First-principles data

Within DFT (r2SCAN), chalcopyrite ZnSnN2 (biaxially strained by +1% in the (001) plane) is found to have a cell volume per atom of 13.6 Å³ per atom.